Computed values

Hf3Ni2Si3 in Cmcm, +0.5% biaxial strain in the (001) plane
functional: optB88-vdW
N(E) within ~0.4 eV of E$_{F}$: 0.469 states/eV per atom

TaNbN2 in P-6
functional: PET-OMat-S (machine-learned potential)
bulk modulus K: 300 GPa

Sc3AlN4 in I4/mmm
functional: MACE-MPA-0 (machine-learned potential)
average volume per atom: 10.8 A^3/atom

LuMn$_{4}$As$_{2}$ in P4$_{2}$/mnm
functional: DFT (PBE)
unit-cell parameter a: 7.241 Å
lattice parameter c: 3.820 Å

ordered Hf$_{0.25}$Zr$_{0.75}$O$_{2}$ in P$\bar{4}$m2, [001] axis strained uniaxially by -0.8%
functional: DFT (PBEsol)
average volume per atom: 11.0 A^3/atom

Ni2GeSi in Pmn21, +1% uniaxial strain along [100]
functional: DFT (PBE)
N(E) within ~0.2 eV of E$_{F}$: 0.277 states/eV per atom
E$_{strain}$: 0.499 meV per atom
longitudinal stress in uniaxial tension (+) or compression (−): 1.189 GPa

ReSTe in R3m, +2% biaxial strain in the (0001) plane, other dimensions held
functional: r2SCAN+D3(BJ)
N(E) within ~0.2 eV of E$_{F}$: 0.886 states/eV per atom
average Fermi velocity: 2.543 10⁵ m/s
E$_{strain}$: 6.837 meV per atom
mean in-plane stress σ$_{∥}$ (positive = tensile): 2.267 GPa

CdB4Ge in Pmmm
functional: PET-MAD-S 1.6 (machine-learned potential)
minimum optical phonon frequency ω$_{min}$ at the Γ point (imaginary modes negative): -106.3 cm⁻¹

RbFeBO3 in P212121
functional: PBE+U
unit-cell parameter a: 7.146 Å
b-axis lattice constant: 7.150 Å
lattice parameter c: 7.183 Å

TiN in Fm$\bar{3}$m, keeping the VN lattice
functional: DFT (PBE)
N(E) within ~0.2 eV of E$_{F}$: 0.374 states/eV per atom
average Fermi velocity: 7.726 10⁵ m/s
Hill shear modulus: 239.9 GPa
polycrystalline Young's modulus (Hill): 601.4 GPa
single-crystal elastic constant C11: 880.5 GPa
single-crystal elastic constant C12: 169.5 GPa
expt.: unstrained TiN (Fm-3m): shear modulus = 210 GPa (polycrystal, 298 K), Young's modulus = 343 GPa; unstrained TiN (cubic, Fm-3m): C11 = 625 GPa, C12 = 165 GPa

ReMoO$_{6}$ in P42$_{1}$2
functional: DFT (PBE)
N(E) within ~0.4 eV of E$_{F}$: 0.152 states/eV per atom

InTe$_{3}$ in R3m
functional: DFT (PBEsol)
E$_{form}$: -0.02 eV per atom

Th$_{2}$Fe$_{17}$ in R$\bar{3}$m
functional: MACE-MPA-0 (machine-learned potential)
E$_{form}$: -0.01 eV per atom

V2W5N7 in Amm2
functional: DFT (PBE)
average volume per atom: 9.9 A^3/atom

ZrSi$_{2}$C$_{2}$Sn in P3m1
functional: rev-vdW-DF2
N(E) within ~0.2 eV of E$_{F}$: 0.344 states/eV per atom

Sr2TiPbO6 in I4/m
functional: DFT (PBEsol)
remark: doubtful
orientationally averaged effective hole mass (harmonic average): 2.332 m_e